First-principles data

Q: What does r2SCAN give for migration of the Si interstitial in wurtzite aluminum nitride (#186) (path: the lowest for long-range travel within one plane, charge +4) (remark: depends on the cell's size; a rival form or path lies close; not checked against measurements)?
A: The migration volume (positive if pressure raises the barrier) is 8.2 Å³, the slope of the migration barrier with tensile biaxial strain in the (001) plane is -60 meV/%, the slope of the migration barrier with tensile strain under uniaxial stress along [100] (minimum over orientations) is -24 meV/% and the slope of the migration barrier with tensile strain under uniaxial stress along [100] (maximum over orientations) is -16 meV/%.

Q: What does r2SCAN give for an interstitial H atom paired with a Hf monovacancy in o-hafnium oxide (#29) (charge -3, C1 symmetry, local vibrational mode: the 2nd highest of 2, a bend or wag of H across its bond to O)?
A: The harmonic wavenumber is 859 cm-1 and the harmonic wavenumber (¹⁸O in place of ¹⁶O at an O 0.97 Å from the defect's H) is 853 cm-1.

Task: estimate the one-shot HSE06 on r2SCAN+rVV10 orbitals and geometries result for a freestanding Hf₀.₅Zr₀.₅O₂ membrane with (010) faces and 2 cation layers, derived from the polar oIII polymorph (Pca2_1) (polar axis c, Hf and Zr in alternate planes, with 2 H2O taken up on each face per 27 Å² cell) (remark: the same calculation in r2SCAN+rVV10 missed its lab check; rough, as the bare film leaves this phase).
Answer: energy change from the bare film (per H2O taken up, negative if favorable) -1.331 eV

Q: What does vdW-DF2 give for SiCl4 adsorbed on bare Au(111) (coverage 0.86 per nm², intact) (remark: the same calculation in r2SCAN+rVV10 missed its lab check; the real surface's reconstruction is left out)?
A: The adsorption energy (negative if bound) is -0.39 eV.

Task: estimate the ωB97M-V/SMD//B3LYP-D4 result for the fourth transition state in the aqueous cleavage of the Si-N bond of Si(NH2)3-NH2 (a cluster model of silicon nitride) by HF with H3PO4 (3 further explicit waters, etchant at 1 mol/L, its parts already together, associative path; at this point: Si-N breaks).
Answer: Si-N Wiberg bond order (bond to the leaving group) 0.09, intrinsic atomic orbital charge on the central Si 1.84 e and intrinsic atomic orbital charge on the leaving N -0.85 e

Task: estimate the PBE0-D3(BJ)/SMD//B3LYP-D4 result for the aqueous reaction H2O + Ga(OH)2(AsH2)(H2O) → AsH3 + Ga(OH)3(H2O) (undissociated molecules at 1 mol/L in pure water, no explicit solvent) (remark: checked against only a few measurements).
Answer: Gibbs energy of reaction at 25 °C 5.7 kJ/mol

Q: What does ωB97M-V//ωB97X-D3(BJ) give for the gas-phase reaction Mo(cyclo[CH2CHCHCHCHCHCH])(CO)2 + Si(OH)(NH2)3 → MoH(cyclo[CH2CHCHCHCHCHCH])(OSi(NH2)3)(CO)2 (second reactant: a molecular model of a silanol on nitride; surface modeled: silicon nitride) (remark: not checked against measurements)?
A: The reaction enthalpy at 298 K is -68.0 kJ/mol, the Gibbs energy of reaction at 100 °C and 1 bar is 5.9 kJ/mol, the Gibbs energy of reaction at 200 °C and 1 bar is 26.9 kJ/mol, the Gibbs energy of reaction at 300 °C and 1 bar is 47.9 kJ/mol and the Gibbs energy of reaction at 400 °C and 1 bar is 68.9 kJ/mol.

Task: estimate the r2SCAN+rVV10//rev-vdW-DF2 result for the reaction BOC(CF3)(CHC(CF3)(O))* → hfac* + B* on Ru(0001) (hfac: hexafluoroacetylacetonate) (remark: not checked against measurements).
Answer: reaction energy (each species adsorbed separately) 0.38 eV

Task: estimate the G0W0 from r2SCAN + r2SCAN relaxation energies result for an interstitial Zn atom in A-lanthanum oxide (remark: a lower state may be missing; r2SCAN misplaces the host's 4f levels; a charge may not be stable; the host's gap may be too narrow; not converged with the cell's size; not checked against measurements).
Answer: transition level above valence band (-3/-4) 5.46 eV

Q: What does HSE06-D3(BJ) on r2SCAN+rVV10 geometries give for Ne/1H-MoS₂ (one Ne atom, free-standing monolayer, one top-side V_S) (remark: r2SCAN+rVV10 missed its lab check on the few such cases measured)?
A: The adsorption energy (in its physisorption well on the upper side, negative if bound) is -0.064 eV.

Q: What does ωB97M-V/SMD//B3LYP-D4 with no outer waters give for [As(C₃H₂O₄)(OH)₄]⁻ dissolved in water (trigonal bipyramidal, singlet, ligand bound by 1 carboxyl O; ligand, in any protonation state: malonate)?
A: The intrinsic atomic orbital charge on As is 2.16 e, the intrinsic atomic orbital charge on the malonate ligand is -1.43 e, the mean intrinsic atomic orbital charge per hydroxide ligand is -0.43 e and the intrinsic atomic orbital charge on the most positive H is 0.426 e.

Task: estimate the LAK on r2SCAN geometries result for a Zn atom (bonded to 4 O at 1.87 to 2.10 Å) in InGaZnO₄ quenched into the amorphous state at 3 K ps⁻¹ (defect-free, quenched sample 1) (remark: such values missed their lab check; a learned potential made the glass).
Answer: quadrupole coupling C_Q of ⁶⁷Zn 24.5 MHz